Computed values

| crystal | space group | case | theory | remark | result |
|---|---|---|---|---|---|
| ZrC (zirconium monocarbide) | Fm-3m, no. 225 | Fe(i) migration | RPBE on r²SCAN geometries | not checked against measurements | migration barrier (in all three dimensions) 0.90 eV; solution energy at the highest saddle (against bulk Fe) 6.18 eV |
| amorphous GeSe network | - | reaction Ge-Ge + H2O → Ge-OH + H-Ge of one molecule with one Ge-Ge bond, at one 2.5 Å bond picked as typical, with the attacked Ge bonded to 2 Se and 2 Ge, and the leaving Ge to 2 Se and 2 Ge at angles of 92°, 99° and 144° to the bond, at the transition state | r²SCAN+rVV10 | a learned potential made the glass | Bader charge of the attacked Ge 0.99 e; Bader charge of the leaving Ge 0.57 e; Bader charge of the molecule's O -1.21 e; Bader charge of the transferred H 0.15 e |
| α-cristobalite SiO2(101) surface with 4.9 single silanols/nm² | - | etch step (*NH)SiF(CH3)2 + HF(g) + H2O(g) → *NH2 + H2O(g) + SiF2(CH3)2(g) (HF breaking the last Si-N back bond, with H2O as the proton's relay), 1.63 nm² cell | HSE06-D3(BJ)//r²SCAN+rVV10 | - | calculated gap of the thin slab with its surface states (before the step) 6.88 eV; highest occupied level of the slab (before the step, relative to vacuum) -7.90 eV; lowest unoccupied level of the slab (before the step, relative to vacuum) -1.02 eV; calculated gap of the thin slab with its surface states (after the step, with any gaseous product gone) 6.97 eV; highest occupied level of the slab (after the step, with any gaseous product gone, relative to vacuum) -8.25 eV; lowest unoccupied level of the slab (after the step, with any gaseous product gone, relative to vacuum) -1.28 eV |
| amorphous phase of In-Ga-Zn-O with 2:1:2 cation stoichiometry | - | In atom (bonded to 6 O; to 5 O without the defect; 2.63 Å from the defect) at interstitial H (charge +1; as a hydroxyl; nearest metals In at 2.6 Å, Zn at 2.7 Å, In at 2.7 Å, Ga at 2.7 Å and In at 3.0 Å) | LAK on r²SCAN geometries | such values missed their lab check, which had only other elements; a learned potential made the glass | quadrupole coupling C_Q of ¹¹⁵In 285 MHz |
| the reaction TaH3Cp2(g) + Si2H6(g) → TaSi2(s) + 2 CpH(g) + 7/2 H2(g) | - | - | r²SCAN+rVV10//rev-vdW-DF2 | this method missed its lab check, putting depositions too far uphill | electronic reaction energy -0.54 eV; reaction free energy with each gas at 1 bar (200 °C) -2.64 eV; reaction free energy with each gas at 1 bar (300 °C) -3.06 eV; reaction free energy with each gas at 1 bar (400 °C) -3.48 eV |
| ordered Hf0.5Zr0.5O2 | Pc, no. 7 | vacancy–hydrogen defect pair (v(O)–H(i)), on the O site with 2 Hf + 2 Zr neighbours at a mean 2.19 Å, net spin 1 μB at charge 0 and 0 μB at charge -1, in a metastable form at charge 0 | HSE06 | one charge is never the lowest (negative U); one vibration describes it poorly; such values missed their lab check | Huang Rhys factor (charge 0, from the geometry of charge -1) 26; effective phonon energy (charge 0, along the 0/-1 configuration coordinate) 35 meV; Huang Rhys factor (charge -1, from the geometry of charge 0) 22; effective phonon energy (charge -1, along the 0/-1 configuration coordinate) 34 meV |
| bare, unpassivated NiSi(010) (space group No. 62, Pnma setting, b shortest) | - | surface Ni atom (bonded to 4 Si, and to N of the adsorbate; 0.7 Å above the adsorbate-free surface's top heavy atom) beside intact adsorbed Ta(NtBu)(NEt2)3, coverage 0.44 per nm² | RPBE ΔSCF on r²SCAN+rVV10 geometries | its lab check passed, but had no case like this; the thin slab distorts; the surface is metastable, as it has a lower form | core-level Ni 2p3/2 binding-energy shift (relative to the substrate's own line) -0.67 eV |
| baddeleyite (zirconium oxide) | - | lanthanum–vacancy defect pair (La(Zr)–v(O)), charge -2, spin 1/2, on the O site with 3 Zr at a mean 2.09 Å, about C1 symmetry, nucleus: Zr with 7 O at 2.06 to 2.26 Å, 3.55 Å from the atom with the most spin | HSE06 | hardly checked against measurements for such a metal; the orbital term is left out, and may be large; the isotropic part lacks core polarization | axial ⁹¹Zr hyperfine coupling b (A∥ = a + 2b) -0.72 MHz |
| single Br atom on free-standing graphene with a divacancy whose 4 edge carbons are substituted by N | - | at the transition state for passing through | r²SCAN+rVV10 | the spin state depends on the k-mesh | net spin moment 1 μB |
| Ga-Zn-O in the amorphous phase (Ga:Zn at. ratio 1:2) | - | O atom (neighbours Ga at 1.95 Å (which has 4 O), Ga at 1.95 Å (4 O), Ga at 1.97 Å (3 O), Zn at 2.20 Å (4 O); 2.59 Å from the defect) at an O vacancy (charge 0; the missing O was bonded to 2 Ga and 2 Zn; nearest metals Ga at 1.6 Å, Ga at 1.7 Å, Zn at 2.6 Å, Zn at 2.8 Å and Zn at 3.3 Å), 1 eV broadening, energy scale calibrated to ZnO's measured peak | r²SCAN with a full core hole | not checked against measurements; a learned potential made the glass; includes a lasting rearrangement of the glass | peak cross-section of the O K-edge absorption (the only peak) 1.53 Mb |
| single W adatom on 3% biaxially tensile-strained Ag(111) | - | - | RPBE | not checked against measurements | hopping diffusion barrier in the easiest direction 0.018 eV |
| amorphous phase of In-Ga-Zn-O with 1:3:2 cation stoichiometry | - | Ga atom (bonded to 4 O; 3.24 Å from the defect) at an O vacancy (charge 0; the missing O was bonded to 2 Ga and 1 Zn; nearest metals Ga at 1.7 Å, Ga at 1.7 Å, Zn at 2.8 Å, Ga at 3.2 Å and Ga at 3.3 Å) | r2SCAN | such values missed their lab check; a learned potential made the glass | quadrupole coupling C_Q of ⁷¹Ga 19.4 MHz; field-gradient asymmetry η 0.71 |
| ordered In0.25Al0.75P | P-43m, no. 215 | interstitial platinum atom, an ordered alloy, in the growth that favours it most, with chemical potentials relative to the elements of -1.34 eV for Pt | r²SCAN with HSE06 band edges | a lower state may be missing; not checked against measurements | formation energy with Fermi level at valence band top (charge +2) 1.86 eV; formation energy with Fermi level at valence band top (charge +1) 2.02 eV; formation energy with Fermi level at valence band top (charge 0) 2.71 eV; formation energy with Fermi level at valence band top (charge -1) 5.28 eV; formation energy with Fermi level at valence band top (charge -2) 7.85 eV; formation energy with Fermi level in mid gap 2.71 eV |
| zincblende Si0.5Ge0.5 | - | interstitial vanadium atom, an ordered alloy, charge +2, spin 3/2, about Td symmetry | r²SCAN on HSE06 geometries | - | net spin on all the Ge atoms 0.56 electrons; net spin on all the Si atoms 0.12 electrons; net spin on all the V atoms 2.32 electrons |
| B-decorated Σ9 (114)[1-10] symmetric tilt grain boundary in fcc Ir | - | interstitial, 0.8 solute atoms per nm² | PBEsol + spin-orbit coupling + Landauer transport | the same calculation in r2SCAN missed its lab check on pure metals' clean boundaries; a lower structure may exist; may not be converged | specific resistance added to the clean boundary's -0.026 fΩ m²; specific resistance 0.559 fΩ m²; mean electron reflection probability 52.1 %; Landauer conductance per area 0.9317 ×10¹⁵ S/m² |
| SiH3CH3 on Si-terminated tetragonal MoSi2(112) with 12.1 preadsorbed O atoms per nm² | - | 1.24 nm² cell | r²SCAN+rVV10//rev-vdW-DF2 | the same calculation in rev-vdW-DF2 missed its lab check on clean surfaces; the surface itself rearranges; the layer has a lower arrangement that the search missed; may include a further rebuilding of the surface | adsorption energy (negative if bound) -0.65 eV |